Computed values

Calculations on the reaction Rh(CH2CHCH2)3(g) + 51/2 H2O2(g) → Rh(s) + 9 CO2(g) + 33 H2O(g) with RPBE//rev-vdW-DF2 (remark: this method missed its lab check, putting depositions too far uphill) yield a reaction energy from total electronic energies of -82.37 eV, a Gibbs free energy of reaction at 200 °C and 1 bar partial pressure of each gas of -92.80 eV, a Gibbs free energy of reaction at 300 °C and 1 bar partial pressure of each gas of -94.88 eV and a Gibbs free energy of reaction at 400 °C and 1 bar partial pressure of each gas of -96.89 eV.
With DFT-r2SCAN, we obtain for a Ga atom (with a share of the trapped electrons; neighbours O at 1.89, 1.90, 1.95 and 2.19 Å; nearest metal Zn at 2.60 Å; 3.64 Å from the defect) at an O vacancy holding one H (charge -1; as H on metal; the missing O was bonded to 2 In and 2 Zn; nearest metals Zn at 1.8 Å, In at 2.1 Å, Zn at 2.1 Å, In at 2.4 Å and Ga at 3.3 Å) in a-InGaZnO4 (cooling rate 270 K/ps) (remark: a learned potential made the glass; it may ionize in a larger cell; metals trap two of the electrons, and in HSE06 such forms are almost never as stable as charge +1) a defect-induced increase in the s-electron population of the atom's sphere of 0.05.
Calculations on the gas-phase ion-pair formation e⁻ + SbCl2(SMe) → SbCl2⁺ + SMe⁻ + e⁻ with PBE0-D3(BJ)//ωB97X-D3(BJ) (remark: not checked against measurements) yield an E_th (thermochemical, 0 K) of 9.15 eV.
With optB88-vdW//rev-vdW-DF2, we obtain for AlH3(N(CH3)3) adsorbed on Al-terminated RuAl(100) (remark: the same calculation in rev-vdW-DF2 missed its lab check on binding energies) a Gibbs free energy change on adsorption (harmonic) at 200 °C and 10 Pa of -0.65 eV, a Gibbs free energy change on adsorption (harmonic) at 300 °C and 10 Pa of -0.37 eV and a Gibbs free energy change on adsorption (harmonic) at 400 °C and 10 Pa of -0.08 eV.
With HISS, we obtain for an O vacancy near the interface of monoclinic ZrO2(001) on amorphous SiO2 (0.6 Å into the amorphous SiO2 from interface 1, at a site bonded to 1 Si + 1 Zr, Fermi level at the VBM of monoclinic ZrO2, against O2 molecules) (remark: one site in one model; not checked against measurements) a formation energy (q = +2) of -4.14 eV, a formation energy (q = +1) of 0.99 eV, a formation energy (q = 0) of 5.61 eV and a formation energy (q = -1) of 11.17 eV.
Calculations on an M-phase (P21/c) ZrO2 (-101) film with 8 layers of metal ions and vacuum on both sides (both in-plane lattice parameters strained by +3%, bare faces) with PBEsol on r2SCAN+rVV10 geometries (remark: not checked against measurements) yield a surface formation energy (mean of both faces, relative to the equally strained crystal) of 1.18 J/m², a ΔE vs. unstrained bulk m-phase (P21/c) of 428.7 meV per cation, an excess energy of the equally strained parent bulk over the zero-strain bulk monoclinic polymorph (P21/c) of 83.9 meV per cation and an abs. face-to-face vacuum-level offset of 0.00 eV.
With RPBE//rev-vdW-DF2, we obtain for CH2CHCHCH2* → CH2CHCHCH* + H* on the Si-terminated tetragonal MoSi2(112) surface (remark: not checked against measurements) a reaction energy for separately adsorbed reactants and products of 0.41 eV.
Calculations on the band of the Hf-Cl stretch of Cl bonded to Hf (mixed with the motion of the slab's own bonds; the lower in wavenumber of 2 such; one mode per cell) at the reacting site after the step N-H* + HfCl4 → N-HfCl3* + HCl on Si(100)-(2×1), with one NH2 and one H on each dimer, and every NH2 on the same side of the row (1.2 nm² cell) with rev-vdW-DF2 (remark: not checked against measurements; the product may have lower forms; less sure, as it couples to atoms that were held) yield an integrated IR absorption intensity per cell, polarised along the surface normal of 0.2 km/mol.